[r²SCAN+U] Ba2CoF6 (space group Cmce), at 300 K: a-axis κph within one 100 nm crystallite = 2.2 W/m-K, intragrain lattice thermal conductivity along b for a grain size of 100 nm = 2.0 W/m-K, lattice thermal conductivity κL of an individual 100 nm crystallite along the c axis = 2.0 W/m-K
[DFT-r2SCAN] Er3 F5 O2 (space group Pnma, No. 62), at 600 K: a-axis κph within one 100 nm crystallite = 1.6 W/m-K, intragrain lattice thermal conductivity along b for a grain size of 100 nm = 1.2 W/m-K, lattice thermal conductivity κL of an individual 100 nm crystallite along the c axis = 1.3 W/m-K
[r²SCAN+U] Mg3 Mn1 Ni3 O8 (space group R-3m, No. 166), at 600 K: a-axis κph within one 100 nm crystallite = 4.6 W/m-K, intragrain lattice thermal conductivity along b for a grain size of 100 nm = 4.6 W/m-K, lattice thermal conductivity κL of an individual 100 nm crystallite along the c axis = 5.1 W/m-K
[DFT-r2SCAN] Ca5 Ge2 P6 (space group Pbam, No. 55), at 600 K: a-axis κph within one 100 nm crystallite = 1.4 W/m-K, intragrain lattice thermal conductivity along b for a grain size of 100 nm = 0.96 W/m-K, lattice thermal conductivity κL of an individual 100 nm crystallite along the c axis = 2.4 W/m-K
[r²SCAN+rVV10] Sb1 Se3 Si1 (space group R-3, No. 148), at 300 K: a-axis κph within one 100 nm crystallite = 1.7 W/m-K, intragrain lattice thermal conductivity along b for a grain size of 100 nm = 1.7 W/m-K, lattice thermal conductivity κL of an individual 100 nm crystallite along the c axis = 0.46 W/m-K
[r²SCAN+U] nickel metavanadate (space group P-1, No. 2), at 600 K: a-axis κph within one 100 nm crystallite = 2.9 W/m-K, intragrain lattice thermal conductivity along b for a grain size of 100 nm = 2.6 W/m-K, lattice thermal conductivity κL of an individual 100 nm crystallite along the c axis = 2.9 W/m-K
[DFT-r2SCAN] Ca3AlP3 (space group Cmce), at 600 K: a-axis κph within one 100 nm crystallite = 1.3 W/m-K, intragrain lattice thermal conductivity along b for a grain size of 100 nm = 1.3 W/m-K, lattice thermal conductivity κL of an individual 100 nm crystallite along the c axis = 1.4 W/m-K
[DFT-r2SCAN] zinc oxide (space group P63mc, No. 186), at 300 K: a-axis κph within one 100 nm crystallite = 19 W/m-K, intragrain lattice thermal conductivity along b for a grain size of 100 nm = 19 W/m-K, lattice thermal conductivity κL of an individual 100 nm crystallite along the c axis = 13 W/m-K
[DFT-r2SCAN] Gd3CdAlS7 (space group P63), at 600 K: a-axis κph within one 100 nm crystallite = 0.67 W/m-K, intragrain lattice thermal conductivity along b for a grain size of 100 nm = 0.67 W/m-K, lattice thermal conductivity κL of an individual 100 nm crystallite along the c axis = 0.87 W/m-K
[DFT-r2SCAN] O12 Te1 Tl6 (space group R-3, No. 148), at 600 K: a-axis κph within one 100 nm crystallite = 1.4 W/m-K, intragrain lattice thermal conductivity along b for a grain size of 100 nm = 1.4 W/m-K, lattice thermal conductivity κL of an individual 100 nm crystallite along the c axis = 1.3 W/m-K
[DFT-r2SCAN] LaSeF (space group P-6m2), at 300 K: a-axis κph within one 100 nm crystallite = 5.4 W/m-K, intragrain lattice thermal conductivity along b for a grain size of 100 nm = 5.4 W/m-K, lattice thermal conductivity κL of an individual 100 nm crystallite along the c axis = 5.1 W/m-K
[r²SCAN+U] Co1 O6 Te1 Zn2 (space group C2/c, No. 15), at 300 K: a-axis κph within one 100 nm crystallite = 3.5 W/m-K, intragrain lattice thermal conductivity along b for a grain size of 100 nm = 5.5 W/m-K, lattice thermal conductivity κL of an individual 100 nm crystallite along the c axis = 6.9 W/m-K
[DFT-r2SCAN] potassium tetrasilicate (space group P63/m, No. 176), at 600 K: a-axis κph within one 100 nm crystallite = 2.0 W/m-K, intragrain lattice thermal conductivity along b for a grain size of 100 nm = 2.0 W/m-K, lattice thermal conductivity κL of an individual 100 nm crystallite along the c axis = 3.7 W/m-K
[DFT-r2SCAN] lanthanum vanadate (space group I41/a, No. 88), at 300 K: a-axis κph within one 100 nm crystallite = 4.1 W/m-K, intragrain lattice thermal conductivity along b for a grain size of 100 nm = 4.1 W/m-K, lattice thermal conductivity κL of an individual 100 nm crystallite along the c axis = 3.0 W/m-K
[r²SCAN+rVV10] lithium indium diselenide (space group Pna21, No. 33), at 300 K: a-axis κph within one 100 nm crystallite = 2.5 W/m-K, intragrain lattice thermal conductivity along b for a grain size of 100 nm = 2.4 W/m-K, lattice thermal conductivity κL of an individual 100 nm crystallite along the c axis = 3.0 W/m-K
[DFT-r2SCAN] K2MgMo2O8·2H2O (space group P-1), at 300 K: a-axis κph within one 100 nm crystallite = 1.7 W/m-K, intragrain lattice thermal conductivity along b for a grain size of 100 nm = 1.5 W/m-K, lattice thermal conductivity κL of an individual 100 nm crystallite along the c axis = 1.4 W/m-K
[r²SCAN+rVV10] Fe1 Mn1 Se2 (space group P-4m2, No. 115), at 300 K: a-axis κph within one 100 nm crystallite = 6.7 W/m-K, intragrain lattice thermal conductivity along b for a grain size of 100 nm = 6.7 W/m-K, lattice thermal conductivity κL of an individual 100 nm crystallite along the c axis = 1.1 W/m-K
[DFT-r2SCAN] H6 Li4 Os1 (space group R-3c, No. 167), at 300 K: a-axis κph within one 100 nm crystallite = 3.0 W/m-K, intragrain lattice thermal conductivity along b for a grain size of 100 nm = 3.0 W/m-K, lattice thermal conductivity κL of an individual 100 nm crystallite along the c axis = 4.3 W/m-K
[DFT-r2SCAN] K2CdAu4S4 (space group Ibam), at 300 K: a-axis κph within one 100 nm crystallite = 0.46 W/m-K, intragrain lattice thermal conductivity along b for a grain size of 100 nm = 0.42 W/m-K, lattice thermal conductivity κL of an individual 100 nm crystallite along the c axis = 0.28 W/m-K
[r²SCAN+rVV10] Hf2 S3 Se1 (space group P-3m1, No. 164), at 600 K: a-axis κph within one 100 nm crystallite = 3.7 W/m-K, intragrain lattice thermal conductivity along b for a grain size of 100 nm = 3.7 W/m-K, lattice thermal conductivity κL of an individual 100 nm crystallite along the c axis = 0.77 W/m-K
[r²SCAN+rVV10] Ba4PdP2 (space group I-42d), at 600 K: a-axis κph within one 100 nm crystallite = 0.57 W/m-K, intragrain lattice thermal conductivity along b for a grain size of 100 nm = 0.57 W/m-K, lattice thermal conductivity κL of an individual 100 nm crystallite along the c axis = 0.69 W/m-K
[r²SCAN+U] CrSnO(BO3) (space group Pnma), at 600 K: a-axis κph within one 100 nm crystallite = 2.5 W/m-K, intragrain lattice thermal conductivity along b for a grain size of 100 nm = 3.9 W/m-K, lattice thermal conductivity κL of an individual 100 nm crystallite along the c axis = 2.7 W/m-K
[r²SCAN+rVV10] Ca1 Sb2 Te4 (space group R-3m, No. 166), at 300 K: a-axis κph within one 100 nm crystallite = 2.1 W/m-K, intragrain lattice thermal conductivity along b for a grain size of 100 nm = 2.1 W/m-K, lattice thermal conductivity κL of an individual 100 nm crystallite along the c axis = 0.56 W/m-K
[r²SCAN+U] Mg5VO6 (space group C2/m), at 600 K: a-axis κph within one 100 nm crystallite = 10 W/m-K, intragrain lattice thermal conductivity along b for a grain size of 100 nm = 8.9 W/m-K, lattice thermal conductivity κL of an individual 100 nm crystallite along the c axis = 9.9 W/m-K
[DFT-r2SCAN] Ag1 O8 Te2 Y1 (space group I-4, No. 82), at 600 K: a-axis κph within one 100 nm crystallite = 1.4 W/m-K, intragrain lattice thermal conductivity along b for a grain size of 100 nm = 1.4 W/m-K, lattice thermal conductivity κL of an individual 100 nm crystallite along the c axis = 1.1 W/m-K
[r²SCAN+rVV10] Ce3 S8 Tl4 Y1 (space group R-3m, No. 166), at 300 K: a-axis κph within one 100 nm crystallite = 1.3 W/m-K, intragrain lattice thermal conductivity along b for a grain size of 100 nm = 1.3 W/m-K, lattice thermal conductivity κL of an individual 100 nm crystallite along the c axis = 0.76 W/m-K
[DFT-r2SCAN] Ga3 K1 (space group I-4m2, No. 119), at 300 K: a-axis κph within one 100 nm crystallite = 1.0 W/m-K, intragrain lattice thermal conductivity along b for a grain size of 100 nm = 1.0 W/m-K, lattice thermal conductivity κL of an individual 100 nm crystallite along the c axis = 0.98 W/m-K
[DFT-r2SCAN] B1 O9 Tb3 W1 (space group P63, No. 173), at 300 K: a-axis κph within one 100 nm crystallite = 2.0 W/m-K, intragrain lattice thermal conductivity along b for a grain size of 100 nm = 2.0 W/m-K, lattice thermal conductivity κL of an individual 100 nm crystallite along the c axis = 2.6 W/m-K
[DFT-r2SCAN] Cs2UO4 (space group I4/mmm), at 600 K: a-axis κph within one 100 nm crystallite = 2.3 W/m-K, intragrain lattice thermal conductivity along b for a grain size of 100 nm = 2.3 W/m-K, lattice thermal conductivity κL of an individual 100 nm crystallite along the c axis = 0.66 W/m-K
[DFT-r2SCAN] As1 La1 O3 (space group P21/c, No. 14), at 300 K: a-axis κph within one 100 nm crystallite = 1.8 W/m-K, intragrain lattice thermal conductivity along b for a grain size of 100 nm = 2.9 W/m-K, lattice thermal conductivity κL of an individual 100 nm crystallite along the c axis = 2.9 W/m-K
[DFT-r2SCAN] Ca1 O8 Te1 Zr2 (space group Cmmm, No. 65), at 300 K: a-axis κph within one 100 nm crystallite = 7.9 W/m-K, intragrain lattice thermal conductivity along b for a grain size of 100 nm = 6.1 W/m-K, lattice thermal conductivity κL of an individual 100 nm crystallite along the c axis = 6.5 W/m-K
[DFT-r2SCAN] GdTa3O9 (space group C2/m), at 600 K: a-axis κph within one 100 nm crystallite = 2.2 W/m-K, intragrain lattice thermal conductivity along b for a grain size of 100 nm = 3.1 W/m-K, lattice thermal conductivity κL of an individual 100 nm crystallite along the c axis = 2.3 W/m-K